DFT results

Within HSE06-D3(BJ)//r2SCAN+rVV10, the reaction Ge-H* + aniline → Ge-NHPh* + H2 on Si$_{0.5}$Ge$_{0.5}$(100)(2×1) at 1 ML H coverage (one H on each dimer atom) (slab cell with a surface area of 1.22 nm²) (remark: r2SCAN+rVV10 missed its lab check on barriers; from a constrained structure, not a true saddle; one random arrangement of the alloy) is found to have an E$_{a}$ from the adsorbed state of 2.12 eV and an E$_{TS}$ − E(separated reactants) of 1.61 eV.

The reaction [C2H5O]* + Mo(PhEt)2 → [C2H5O]Mo(PhEt)* + PhEt (Mo(PhEt)2 = bis(ethylbenzene)molybdenum) at a full inhibitor layer of ethanol (bound by EtOH + OH* → C2H5O* + H2O; 5.4 per nm²), less one molecule per cell, on amorphous Al2O3 with 7.2 OH per nm² (1.11 nm² cell) was studied in optB88-vdW//r2SCAN+rVV10 (remark: not checked against measurements; crowded by its periodic images; from a constrained structure, not a true saddle; one patch of a glass that a learned potential made; the slab has a lower form; the top may be a constrained point on the way into the layer), where its E$_{a}$ from the adsorbed state equals 3.10 eV.

The reaction O-H* + SiMe3(OMe) → O-SiMe3* + MeOH (SiMe3(OMe) = methoxytrimethylsilane) on amorphous SiO$_{2}$ surface bearing 4.1 OH groups per nm² (slab cell with a surface area of 1.45 nm²) was studied in r2SCAN+rVV10 (remark: this method missed its lab check on barriers; one patch of a glass that a learned potential made; the slab has a lower form), where its E$_{a}$ from the adsorbed state equals 1.44 eV and its E$_{TS}$ − E(separated reactants) equals 0.40 eV.

The etch step (*Si)2(*SiBr)SiBr + HCl(g) → (*Si)2SiBrCl + *SiHBr (HCl breaking the Si-Si dimer bond) on Br-Si(100) surface (2×1, 1 Br on each dimer atom) (1.18 nm² slab model) was studied in HSE06-D3(BJ)//r2SCAN+rVV10 (remark: r2SCAN+rVV10 missed its lab check on barriers), where its energy barrier from the adsorbed reactants to the transition state equals 2.17 eV, its relative TS energy (separated reactants = 0) equals 1.96 eV, its backward activation energy E$_{a}$,b equals 1.56 eV and its largest energy rise from any state to a later one on the reaction profile (overall barrier) equals 2.17 eV.

The reaction Si2H6(g) → Si2H5* + H* (dissociative adsorption) at the two atoms of one dimer (bare Si and bare Si) on uncovered Si$_{0.75}$Ge$_{0.25}$(001) growth surface with 2×1 surface symmetry (lateral cell area of 2.41 nm²) was studied in RPBE//r2SCAN+rVV10 (remark: r2SCAN+rVV10 missed its lab check on barriers; one random arrangement of the alloy), where its activation barrier from the adsorbed state equals 0.18 eV, its saddle-point energy relative to the separated reactants equals 0.33 eV, its ΔE‡_rev equals 1.87 eV and its maximum uphill energy along the reaction pathway, from any state to any later one equals 0.33 eV.

The reaction HfCl4 → HfCl3* + Cl* on (0001) surface of cobalt with all fcc hollow sites occupied by hydrogen atoms (slab cell with a surface area of 0.84 nm²) was studied in r2SCAN+rVV10 (remark: this method missed its lab check on barriers; a higher saddle may lie on the way), where its E$_{a}$ from the adsorbed state equals 0.67 eV and its E$_{TS}$ − E(separated reactants) equals 0.18 eV.

Within RPBE//r2SCAN+rVV10, the reaction H2O(g) → OH* + H* (dissociative adsorption; OH goes to the Ga atom and H to the N atom) at two bonded surface atoms (bare Ga and bare N) on clean GaN(11$\bar{2}$0) surface (lateral cell area of 1.14 nm²) (remark: r2SCAN+rVV10 missed its lab check on barriers) is found to have an activation barrier from the adsorbed state of 1.03 eV, a saddle-point energy relative to the separated reactants of 0.10 eV and a ΔE‡_rev of 1.20 eV.

The reaction WF6 → WF6* (between the inhibitors) at a full inhibitor layer of acetylacetone (enol) (bound by Hacac → C5H7O2* + ½ H2; 3.4 per nm²), less one molecule per cell, on bare TiN(100) slab (slab cell with a surface area of 1.78 nm²) was studied in rev-vdW-DF2//r2SCAN+rVV10 (remark: not checked against measurements; its electronic state is in doubt; the adsorbed precursor is ionized, so this holds only at about one per cell; the top may be a constrained point on the way into the layer), where its E$_{a}$ from the adsorbed state equals 0.45 eV.

Within r2SCAN+rVV10, the reaction HexSH → SH* + C6H13* (HexSH = hexanethiol) on clean Cu(111) (slab cell with a surface area of 0.88 nm²) (remark: this method missed its lab check on barriers; crowded by its periodic images) is found to have an E$_{a}$ from the adsorbed state of 0.94 eV and an E$_{TS}$ − E(separated reactants) of -0.45 eV.

Within HSE06-D3(BJ)//r2SCAN+rVV10, the reaction C2F3O2* + H* → CHF3 + CO2* at a full inhibitor layer of CF3COOH (bound by CF3COOH + NH2* → C2O2F3* + NH3; 3.4 per nm²) on amorphous Si$_{3}$N$_{4}$ film surface with NH$_{2}$ and NH site densities of 4.3 and 4.3 nm⁻², respectively (slab cell with a surface area of 1.16 nm²) (remark: r2SCAN+rVV10 missed its lab check on layers' densities and losses; its edge-sharing tetrahedra may be unusually reactive; one patch of a glass that a learned potential made; the slab has a lower form) is found to have an activation barrier of 3.11 eV, a reaction energy excluding product desorption of -0.37 eV, an overall reaction energy to the desorbed, non-interacting products of 0.01 eV and a desorption energy of the gaseous by-product of 0.37 eV.

The reaction Si-H* + SiMe3(NMe2) → Si-SiMe3* + HNMe2 (SiMe3(NMe2) = (dimethylamino)trimethylsilane) on H/4H-SiC(0001) (one H on every first-layer Si) (slab cell with a surface area of 0.98 nm²) was studied in ωB97M-V//r2SCAN+rVV10 (remark: r2SCAN+rVV10 missed its lab check on barriers; on the hexagonally stacked one of this polytype's two terraces), where its E$_{a}$ from the adsorbed state equals 2.89 eV and its E$_{TS}$ − E(separated reactants) equals 2.36 eV.

Within r2SCAN+rVV10, the reaction O-H* + SiH3(NiPr2) → O-SiH3* + HNiPr2 (first ligand exchange) on amorphous InGaZnO$_{4}$ with 6.9 OH groups per square nanometer (lateral cell area of 1.16 nm²) (remark: this method missed its lab check on barriers; a higher saddle may lie on the way; one patch of a glass that a learned potential made) is found to have an activation barrier from the adsorbed state of 0.54 eV, a saddle-point energy relative to the separated reactants of -0.42 eV and an E$_{a}$,overall incl. desorption (largest energy increase from any state to a later one) of 0.54 eV.

Within RPBE//r2SCAN+rVV10, the ligand transfer F* + SiCl2(CH3)2 → Cl* + SiFCl(CH3)2, which hands Cl to a top Al atom (originally bonded to 4 F and 2 O) on amorphous AlOF model (A = 1.39 nm² per surface cell) (remark: r2SCAN+rVV10 missed its lab check on barriers; a higher saddle may lie on the way; one site of one small amorphous model; the barrier may be largely the molecule's release from another site; the starting site has a lower form) is found to have an intrinsic activation energy (relative to the adsorbed reactant) of 1.62 eV, a transition-state energy vs. reactants at infinite separation of 1.74 eV, a reverse barrier height referenced to the adsorbed products of 1.86 eV and an E$_{a}$,overall (largest rise from any state to a later one, incl. desorption) of 1.74 eV.

The etch step *AlF + *F → AlF2(g) (the Al is an adatom, and takes F from the terrace) on Al(111) with 0.9 F/nm² on the terrace (A = 1.10 nm² per surface cell) was studied in RPBE//r2SCAN+rVV10 (remark: not checked against measurements; the saddle may be that of another motion), where its activation energy from the initial state equals 0.05 eV and its reverse barrier height referenced to the adsorbed products equals 0.47 eV.

The ligand transfer F* + AlCl(CH3)2 → Cl* + AlF(CH3)2, which hands Cl to a top In atom (originally bonded to 6 F) on InF3(01-12) (1.17 nm² cell) was studied in rev-vdW-DF2//r2SCAN+rVV10 (remark: r2SCAN+rVV10 missed its lab check on barriers; a higher saddle may lie on the way; a lower path may exist; the barrier may be largely the molecule's release from another site; the saddle may be that of another motion), where its intrinsic activation energy (relative to the adsorbed reactant) equals 0.94 eV and its transition-state energy vs. reactants at infinite separation equals -0.98 eV.

Within HSE06-D3(BJ)//r2SCAN+rVV10, the ligand transfer O* + NbF5 → O-NbF4* + F*, which hands F to a top Cu atom (originally bonded to 1 O) on bare Cu2O(111) (1.24 nm² cell) (remark: not checked against measurements; a higher saddle may lie on the way; a ligand has nearly transferred in the adsorbed state; a lower path may exist; a spin crossing wasn't calculated; a surface atom is also pulled from its site; an electron probably moves on adsorption; its electronic state is in doubt; much of the barrier may be the way back from a partly reacted state; other bonds change too; the surface has already gained unpaired spins) is found to have an intrinsic activation energy (relative to the adsorbed reactant) of 0.26 eV.

Within r2SCAN+rVV10, the ligand transfer F* + TiCl4 → Cl* + TiFCl3, which hands Cl to a top Al atom (originally bonded to 6 F) on sixfold-coordinated site on the α-AlF$_{3}$ (01$\bar{1}$2) surface (A = 1.92 nm² per surface cell) (remark: this method missed its lab check on barriers; a higher saddle may lie on the way; a lower path may exist) is found to have an intrinsic activation energy (relative to the adsorbed reactant) of 1.47 eV, a transition-state energy vs. reactants at infinite separation of -0.14 eV, a reverse barrier height referenced to the adsorbed products of 0.88 eV and an E$_{a}$,overall (largest rise from any state to a later one, incl. desorption) of 1.75 eV.

Within r2SCAN+rVV10, the reaction CBr4(g) → CBr3* + Br* (dissociative adsorption; CBr3 goes to the In atom and Br to the P atom) at the two atoms of one dimer (bare In and bare P) on clean InP(001)-2×4 with mixed dimers (2.77 nm² cell) (remark: this method missed its lab check on barriers) is found to have an activation barrier from the adsorbed state of 0.66 eV, a saddle-point energy relative to the separated reactants of -0.10 eV and a ΔE‡_rev of 1.29 eV.

Within ωB97M-V//r2SCAN+rVV10, the reaction AcOH → OAc* + H* (by O-H scission; AcOH = acetic acid) on amorphous TiO$_{2}$ surface bearing 4.1 OH groups per nm² (slab cell with a surface area of 1.46 nm²) (remark: r2SCAN+rVV10 missed its lab check on barriers; one patch of a glass that a learned potential made) is found to have an E$_{a}$ from the adsorbed state of 0.27 eV and an E$_{TS}$ − E(separated reactants) of -1.01 eV.

The reaction SiH2Cl* → SiH2* + Cl* (decomposition of an adsorbed fragment; the group's Cl moves to a surface Si atom that is three or more bonds from its site, and its Si atom bonds to a surface Si atom that is two bonds from its site) at the two atoms of one dimer (Si-SiH2Cl and Si-Cl) on otherwise clean silicon (001) surface with 2×1 periodicity and a single phosphorus atom immediately below the reaction site (lateral cell area of 2.36 nm²) was studied in HSE06-D3(BJ)//r2SCAN+rVV10 (remark: r2SCAN+rVV10 missed its lab check on barriers; a state with two lone dangling bonds may have a lower, spin-polarized form), where its activation energy equals 0.47 eV.

The reaction Mo(CO)6 → Mo(CO)6* (between the inhibitors) at a full inhibitor layer of (dimethylamino)trimethylsilane (bound by SiMe3(NMe2) → SiC5H14N* + ½ H2; 2.0 per nm²) on clean Mo(110) (slab cell with a surface area of 1.54 nm²) was studied in r2SCAN+rVV10 (remark: not checked against measurements; its electronic state is in doubt; the inhibitors move aside, over an unknown barrier; the top may be a constrained point on the way into the layer), where its E$_{a}$ from the adsorbed state equals 0.61 eV.

The reaction Ta-O + H2O → Ta-OH + H-O of one molecule with one Ta-O bond in amorphous Ta2O5 (at one 2.06 Å bond picked for a low transition state, with the attacked Ta bonded to 5 O, and the leaving O to 2 Ta at an angle of 139° to the bond) was studied in r2SCAN+rVV10 (remark: barely checked against measurements; a learned potential made the glass; other bonds change too; probably about 0.2 eV too low, to judge by coupled cluster on molecules; the search is unsure in glasses with a metal; includes the molecule's move from another atom, where it may react more easily; the attacked bond doesn't fully break), where its energy barrier relative to the most stable pre-reaction complex at the bond equals 0.37 eV.

The reaction Si2H6(g) + H* → Si2H5* + H2(g) (exchange with a surface group; the molecule's Si atom gives one of its own H atoms to the leaving group, and takes the surface's) at a surface Ge atom on Ge(111):H (lateral cell area of 1.25 nm²) was studied in RPBE//r2SCAN+rVV10 (remark: not checked against measurements), where its activation barrier from the adsorbed state equals 2.06 eV, its saddle-point energy relative to the separated reactants equals 2.23 eV, its E$_{b}$,rev referenced to the adsorbed products equals 2.25 eV and its E$_{a}$,overall incl. desorption (largest energy increase from any state to a later one) equals 2.23 eV.

The reaction B-N + NH3 → B-NH2 + H-N of one molecule with one B-N bond in trigonally bonded (sp²) a-BN (attack on B bonded to 3 N, cleaving one typical 1.46 Å bond to N that links 3 B, at 106° and 128° to that bond) was studied in PBE0-D3(BJ) on r2SCAN+rVV10 geometries (remark: barely checked against measurements; the glass is a bond-switching model; other bonds change too; probably about 0.2 eV too low, to judge by coupled cluster on molecules; the highest of 2 saddles; the molecule is no longer intact at the start), where its energy barrier relative to the most stable pre-reaction complex at the bond equals 1.87 eV.